DFT results

r²SCAN+rVV10 on rev-vdW-DF2 geometries predicts that an ordered monolayer of the phosphonic acid C8H19O3P (R-PO(OH)2 → RPO3H* + ½ H2, R = octyl) on bare Mo(110) (4.77 molecules per nm², 1 per cell) (remark: not checked against measurements) has a reaction energy per molecule (from the uncoated surface and the gas, negative if favourable) of -3.69 eV and a work function of the uncoated surface of 4.76 eV.

ωB97M-V//ωB97X-D3(BJ) predicts that the gas-phase ion-pair formation e⁻ + As(SiH3) → As⁻ + SiH3⁺ + e⁻ (remark: not checked against measurements) has a thermochemical threshold energy at 0 K of 9.66 eV.

r²SCAN+rVV10 gives a 4-atom Sb cluster on bare monoclinic HfO2(-111) (lowest flat-lying form) (remark: the flat form isn't level) a shortest Sb-Sb distance within the cluster of 2.73 Å, a shortest distance to a surface O atom of 2.04 Å, a net Bader charge on the cluster of 0.15 e, a net Hirshfeld spin moment on the cluster of 0.0 μB and an adhesion energy against the free cluster frozen in this shape (positive if bound) of 2.44 eV.

r²SCAN+rVV10 predicts that the reaction Hf(MeCp)2Me(OMe) → C14H19HfO* + H* (by C-H scission; Hf(MeCp)2Me(OMe) = methoxo(methyl)bis(methylcyclopentadienyl)hafnium) at a full inhibitor layer of butanethiol (bound by BuSH → C4H9S* + ½ H2; 5.7 per nm²), less one molecule per cell, on bare Ru(0001) surface (1.57 nm² cell) (remark: not checked against measurements; an unconfirmed saddle) has a transition-state energy (relative to the separated reactants) of 1.21 eV, an activation barrier (from the adsorbed state) of 1.99 eV and a shift of the transition-state energy by the inhibitor (inhibited less uninhibited surface, each at its best site) of 3.54 eV.

TASK gives interstitial-type O defect near the boundary of non-crystalline HfO$_2$ on non-crystalline InGaZnO$_4$ (3.9 Å into the amorphous HfO2 from interface 1, bonded to 3 Hf + 1 O at charge +2, bonded to 3 Hf at charge -2) (remark: one site in one model; shallow levels aren't counted; includes a wider rearrangement of the stack; the defect moves or rebonds away from this site; its depth differs with its charge) a stable charge with the Fermi level at the VBM of amorphous InGaZnO4 of 1 e and a stable charge with the Fermi level at the CBM of amorphous InGaZnO4 of -2 e.

ωB97X-D3(BJ) gives gaseous Rh(EtCp)(C2H4) (name: (ethylcyclopentadienyl)(ethylene)rhodium) a zero-point energy of 5.315 eV.

r²SCAN ΔSCF on r²SCAN+rVV10 geometries predicts that a Si atom (in C2H7OSi; bonded to O and 2 C, and to O of the surface) of the adsorbed product of the step O-SiMe2(NMe2)* + H2O → O-SiMe2(OH)* + HNMe2 (earlier: SiMe2(NMe2)2 binds at O-H and loses NMe2 as HNMe2) on α-cristobalite SiO2(101) with 4.9 single silanols per nm² (coverage 0.61 per nm²) (remark: not checked against measurements; the product may have lower forms) has a core-level Si 2p3/2 binding-energy shift (relative to Si bonded to 2 N and 2 C in gaseous SiMe2(NMe2)2) of 1.30 eV, an initial-state part of the Si 2p3/2 shift (relative to Si bonded to 2 N and 2 C in gaseous SiMe2(NMe2)2) of 1.47 eV and a final-state (screening) part of the Si 2p3/2 shift (relative to Si bonded to 2 N and 2 C in gaseous SiMe2(NMe2)2) of -0.17 eV.

HSE06 predicts that an O vacancy holding one H (charge 0; as H on metal; the missing O was bonded to 3 Ga; nearest metals Ga at 1.7 Å, Ga at 1.9 Å, Ga at 2.1 Å, Ga at 2.8 Å and Ga at 3.1 Å) in amorphous form of Ga$_2$O$_3$ (remark: not checked against measurements; a learned potential made the glass) has an energy relative to the mean of the two neighbouring charge states (positive if this form is never stable) of 0.28 eV.

HSE06 ΔSCF on r²SCAN geometries gives a Zn atom (with a share of the trapped electrons; neighbours O at 1.97, 1.99 and 2.17 Å; nearest metal Ga at 2.66 Å; 1.49 Å from the defect) at an O vacancy (charge 0; the missing O was bonded to 1 Ga and 2 Zn; nearest metals Zn at 1.5 Å, Ga at 1.7 Å, Zn at 1.9 Å, Zn at 3.2 Å and Zn at 3.5 Å) in amorphous InGaZnO$_4$ quenched at 3 K/ps (remark: not checked against measurements; a learned potential made the glass) a core-level Zn 2p binding-energy shift (relative to its element's mean in the defect-free film) of 0.10 eV.

a collision-limit estimate on CCSD(T)//PBE0-D3(BJ) predicts that the gas-phase reaction Rh(MeCp)(CO)2 → Rh(CO)2 + MeCp (remark: not checked against measurements) has a log10 of an upper bound on the high-pressure rate constant in s⁻¹ (200 °C) of -22.3, a log10 of an upper bound on the high-pressure rate constant in s⁻¹ (300 °C) of -14.8 and a log10 of an upper bound on the high-pressure rate constant in s⁻¹ (400 °C) of -9.5.

ωB97M-V//PBE0-D3(BJ) gives the gas-phase reaction ZrCp2Me2 + H2O → ZrCpMe2(OH) + CpH (remark: not checked against measurements) a reaction enthalpy at 298 K of 39.5 kJ/mol, a Gibbs energy of reaction at 298 K and 1 bar of 23 kJ/mol, a Gibbs energy of reaction at 500 K and 1 bar of 12 kJ/mol and a Gibbs energy of reaction at 700 K and 1 bar of 1 kJ/mol.

r²SCAN+rVV10 predicts that HfO$_2$ in the polar orthorhombic (Pca2₁) phase with anion-site N (3.12%) and compensating vacancies on 1.56% of the O sites ((111) film at 0% biaxial strain, Hf32O61N2 cell) has a mean Bader charge of Hf of 2.72 e, a mean Bader charge of O of -1.37 e and a mean Bader charge of N of -1.74 e.

RPBE//r²SCAN+rVV10 gives the TiN(100) surface carrying 11.2 adsorbed chlorine atoms per nm², with no adsorbates beforehand (0.71 nm² cell) (remark: a rebuilt layer, which a real surface needn't reach) a work function of 5.91 eV and a change in work function from the unmodified surface of 3.28 eV.

r2SCAN predicts that an In atom (neighbours O at 2.08, 2.08, 2.09 and 2.16 Å; nearest metal In at 3.17 Å; 2.12 Å from the defect) at an O vacancy (charge +1; the missing O was bonded to 3 In; nearest metals In at 1.9 Å, In at 2.1 Å, In at 2.2 Å, Zn at 3.5 Å and Zn at 3.6 Å) in amorphous In-Zn-O with In:Zn = 2:1 (remark: a learned potential made the glass; the structure isn't a minimum in HSE06; it may ionize in a larger cell; this form is never the stable one in HSE06) has a net s spin on the atom (in its PAW sphere) of 0.017 electrons, a net p spin on the atom (in its PAW sphere) of 0.011 electrons and a net d spin on the atom (in its PAW sphere) of 0.005 electrons.

ωB97M-V//ωB97X-D3(BJ) gives the gas-phase reaction e + NbFCl → NbCl + F⁺ + 2e (remark: not checked against measurements) a thermochemical threshold energy at 0 K of 23.87 eV.

HISS predicts that oxygen vacancy in amorphous mixed In–Ga oxide, metal ratio In:Ga = 3:1 (Fermi level at the conduction band minimum, against ½O2) (remark: a learned potential made the glass; not checked against measurements) has a standard deviation over sites of the formation energy (charge +2) of 0.65 eV.